Calculations on O on C's site next to a vacancy of C in C (space group Fd-3m) (charge -2, spin 1, about Cs symmetry, nucleus: C with 3 C at 1.49 to 1.50 Å, 2.69 Å from the atom with the most spin, mean of 2 alike) with r2SCAN on HSE06 geometries (remark: in a test radical the isotropic part was over 25% off the all-electron value) yield a ¹³C Fermi contact term a of 148 MHz and an axial component b of the carbon-13 hyperfine tensor (A∥ = a + 2b) of 27.5 MHz. With DD-PBE0 on HSE06 geometries, we obtain for the P–H complex (P_C–H_i) in 4H-SiC (4H polytype, charge +1, spin 1/2, on the hexagonal site of C, about Cs symmetry, nucleus: C with 4 Si at 1.85 to 1.89 Å, 3.69 Å from the atom with the most spin) (remark: this charge is never the stable one) a ¹³C Fermi contact term a of 28.2 MHz, an axial component b of the carbon-13 hyperfine tensor (A∥ = a + 2b) of 3.17 MHz and a Voronoi atomic spin population ρ of 0.032 electrons.